Crystal & Symmetry & System & Functional & Remark & Result \\
\hline
Ba2NiSi3 & P-62m & neutral Si vacancy, site 6k at 0.22 0.54 0.5, Si-rich & r2SCAN & - & formation energy 1.30 eV \\
MgSn$_{2}$O$_{3}$ & Pnma, #62 & (101) slab, terminated by Sn (out of SnO), with O (out of Sn$_{2}$O), Sn, O, Mg, O, 2 Sn (out of Sn$_{2}$O), O (out of SnO) and O beneath, from the bulk band edges & HSE06 & - & ionisation energy 5.13 eV \\
LaMnSi$_{2}$ & Cmcm, #63 & dilute limit of V doping & r2SCAN & it replaces Mn & solution enthalpy at the solid solubility limit 0.21 eV; solute-induced volume change 0.6 Å³ per solute atom; μ$_{solute}$ 1.9 Bohr magnetons \\
Zr$_{3}$GaC$_{2}$ & P6$_{3}$/mmc, #194 & dilute limit of Sb doping & r2SCAN & it replaces Ga & solution enthalpy at the solid solubility limit -0.67 eV; solute-induced volume change 3.0 Å³ per solute atom \\
β-Ga$_{2}$O$_{3}$ & - & migration of the Cu interstitial, q = +2, unpaired electrons: 1 & r2SCAN & - & migration barrier along [0 1 0] 0.19 eV; (4 0 -1) in-plane migration barrier (upper bound) 1.28 eV; upper bound on the 3D migration barrier 1.30 eV \\
CaZnO$_{2}$ & Pna2$_{1}$, #33 & Ca self-interstitial, at the chemical potential limit most favorable to the defect & r²SCAN with HSE06 band edges & further charges may be stable & midgap formation energy 1.61 eV \\
MgCd$_{2}$Te$_{3}$ & Cc, #9 & Te on the Cd site, Wyckoff position 4a (0.0, 0.42, 0.0) & r²SCAN+rVV10 with HSE06 band edges & - & no-phonon line energy for hole trapping by the defect in charge state -1 1.46 eV; reorganization energy for hole capture by the q = -1 defect 0.65 eV; peak emission energy E$_{em}$ for hole capture at charge -1 (if radiative) 0.81 eV; FWHM at 300 K of the luminescence from hole capture by a centre of charge -1 0.43 eV \\
BaMnSb$_{2}$ & I4/mmm, #139 & (001) slab, Ba-terminated, with Sb beneath & r²SCAN+rVV10 & - & WF 2.76 eV \\
sapphire (Al$_{2}$O$_{3}$) & - & substitutional In impurity at the Al site & r²SCAN with HSE06 band edges & - & no. of unpaired e⁻ (charge 0) 0.00; no. of unpaired e⁻ (charge -1) 1; no. of unpaired e⁻ (charge -2) 0.00 \\
NaGaH$_{3}$BP$_{2}$O$_{10}$ & C2/c, #15 & (10-1) slab, terminated by half a plane of O, with P, HO, O, half a plane of O and O beneath & r2SCAN & - & energy of filled surface states above the top of the valence band 1.62 eV; mean tensile surface stress (τ$_{11}$ + τ$_{22}$)/2 0.2 N/m \\
Ba$_{2}$LaSbO$_{6}$ & R-3, #148 & vacancy on the O sublattice & DD-RSH-CAM & - & ε(2+/0) − E$_{v}$ 3.99 eV; E$_{c}$ − ε(2+/0) 3.24 eV \\
MgS & F-43m, #216 & vacancy on the S sublattice & r²SCAN with HSE06 band edges & - & emission bandwidth at 300 K for electron capture by a center of charge +2 0.59 eV \\
half-Heusler ScPdSb & - & vacancy on the Pd sublattice, at the chemical potential limit most favorable to the defect & r²SCAN with HSE06 band edges & further charges may be stable & formation energy at the VBM for charge state 0 0.59 eV \\
cubic CsGeBr$_{3}$ & - & (111) slab, terminated by half a plane of Ge, with CsBr$_{3}$ beneath & r²SCAN+rVV10 & - & mean tensile surface stress (τ$_{11}$ + τ$_{22}$)/2 -0.2 N/m \\
CaTe$_{2}$O$_{5}$ & P2$_{1}$/c, #14 & Ca on the Te site, site multiplicity 4, Wyckoff letter e, coordinates 0.35 0.14 0.49 & HSE06 & further charges may be stable & ε(0/2−) − E$_{v}$ 1.99 eV; E$_{c}$ − ε(0/2−) 2.72 eV \\
Ba$_{4}$InIrO$_{8}$ & Cmmm, #65 & (111) slab, O-terminated, with 2 Ba beneath, from the bulk band edges & r2SCAN & - & ionisation energy 2.55 eV \\
Cu2CdGeSeS3 & Cm, monoclinic & interstitial hydrogen atom & r²SCAN with HSE06 band edges & - & ε(+/−) − E$_{v}$ 1.15 eV; E$_{c}$ − ε(+/−) 0.26 eV \\
Ca$_{2}$Pd$_{3}$Al & R-3m, #166 & (10-11) slab, Pd-terminated, with Ca beneath & r2SCAN & - & WF 3.19 eV \\
HfZrO$_{4}$ & Pc, #7 & La–Al defect pair (La$_\text{Hf}$–Al$_\text{Hf}$), ordered mixed crystal & r2SCAN & - & metastable ε(−/2−) − E$_{v}$ 0.63 eV \\
low-temperature monoclinic BaBiO$_{3}$ & P2$_{1}$/c, #14 & (001) slab, O-terminated, with 2 Ba beneath, from the bulk band edges & HSE06 & - & ionisation energy 2.96 eV \\
Rh$_{2}$MnSb & I4/mmm, #139 & (001) slab, terminated by half a plane of MnSb, with 2 Rh beneath & r2SCAN & - & μ$_{loc}$ (topmost Mn atoms) 4.16 Bohr magnetons \\
Ba$_{2}$Ca$_{2}$Bi$_{2}$O & I4/mmm, #139 & (001) slab, Ba-terminated, with Bi beneath, from the bulk band edges & HSE06 & - & ionisation energy 2.92 eV \\
CoGeTe$_{3}$ & R-3, #148 & (0001) slab, terminated by 3 Te, with Ge beneath, from the bulk band edges & HSE06 & - & ionisation energy 5.04 eV \\
Sc(NH$_{3}$)Br$_{3}$ & P-1, #2 & (010) slab, Br-terminated, with Br beneath, from the bulk band edges & r²SCAN+rVV10 & - & ionisation energy 7.41 eV \\